Computed values

| Compound | Space group | Functional | Energy of formation [eV per atom] |
|---|---|---|---|
| hexagonal N₇ScSi₄Sr | P6₃mc, hexagonal | DFT-r2SCAN | -1.51 |
| tetragonal ordered Hf₀.₇₅Ti₀.₂₅O₂ | I-42m, tetragonal | r2SCAN+rVV10 | -3.71 |